formula & system & functional & remark & result \\
\hline
thermal ALD of MoSi2 on Si-terminated hexagonal MoSi2(10-11) from Mo((CH3)3CN)2(N(CH3)2)2, then SiH3Cl & doses: 10 Pa for 2 s then 100 Pa for 10 s, with 5 s purges & a mean-field microkinetic model on r2SCAN+rVV10//rev-vdW-DF2 (worse than guessing on published processes) & this model missed its lab check; growth from the precursor alone may be false; the model has no sink for the precursor's carbon, so any that stays limits growth; some by-products' volatility is assumed; saturation is unsure, as dense layers rebuild the surface; no growth of MoSi2, with solid Si3N4 favoured; that may be false, as this functional puts deposition too far uphill & net Mo growth per cycle at 100 °C 0.00 atoms/nm²; net Si growth per cycle at 100 °C 0.00 atoms/nm² \\
thermal ALD of Mo5Si3 on Si-terminated Mo5Si3(110) from Mo(N(CH3)2)4, then SiH2I2 & doses: 10 Pa for 2 s then 100 Pa for 10 s, with 5 s purges & a mean-field microkinetic model on RPBE//rev-vdW-DF2 (worse than guessing on published processes) & this model missed its lab check; growth from the precursor alone may be false; the model has no sink for the precursor's carbon, so any that stays limits growth; some by-products' volatility is assumed; no growth of Mo5Si3; that may be false, as this functional puts deposition too far uphill & net Mo growth per cycle at 400 °C 0.00 atoms/nm²; net Si growth per cycle at 400 °C 0.00 atoms/nm² \\
thermal ALD of molybdenum on Mo(111) with MoOCl4 as the precursor, followed by O2 and then H2 & doses: 10 Pa for 2 s then 100 Pa for 10 s then 100 Pa for 10 s, with 5 s purges & a mean-field microkinetic model on rev-vdW-DF2 (worse than guessing on published processes) & this model missed its lab check; a real surface may go on oxidising; saturation is unsure, as dense layers rebuild the surface; etching; that may be false, as this functional puts deposition too far uphill & net Mo growth per cycle at 400 °C -13 atoms/nm² \\